Computed values

[rev-vdW-DF2] Zr in place of one Al atom 2.1 Å below the Al/Co-terminated CoAl(110) surface: Zr height above the topmost atoms of the clean surface = -2.00 Å, Zr displacement from the ideal lattice site = 0.12 Å, shortest Zr–Co distance = 2.46 Å, shortest Zr–Al distance = 2.87 Å, Bader charge of the zirconium atom = 1.23 e, maximum atomic displacement d_max in the host = 0.17 Å
[rev-vdW-DF2] Zr substituting for one Si atom at a depth of 2.6 Å in Si-terminated RhSi(011) (MnP structure), indices refer to a cell with b < a < c: Zr height above the topmost atoms of the clean surface = -2.20 Å, Zr displacement from the ideal lattice site = 0.38 Å, shortest Zr–Rh distance = 2.49 Å, shortest Zr–Si distance = 2.92 Å, Bader charge of the zirconium atom = 1.61 e, maximum atomic displacement d_max in the host = 0.60 Å
[rev-vdW-DF2] Zr_Al defect 4.2 Å beneath the Al/Ni-terminated (110) surface of NiAl: Zr height above the topmost atoms of the clean surface = -4.08 Å, Zr displacement from the ideal lattice site = 0.08 Å, shortest Zr–Ni distance = 2.56 Å, shortest Zr–Al distance = 2.92 Å, Bader charge of the zirconium atom = 1.31 e, maximum atomic displacement d_max in the host = 0.16 Å
[rev-vdW-DF2] zirconium incorporated at one Al lattice site 5.4 Å beneath the Al₃Ti(110) surface (Al-terminated): Zr height above the topmost atoms of the clean surface = -5.24 Å, Zr displacement from the ideal lattice site = 0.12 Å, shortest Zr–Al distance = 2.79 Å, shortest Zr–Ti distance = 2.86 Å, Bader charge of the zirconium atom = 0.48 e, maximum atomic displacement d_max in the host = 0.20 Å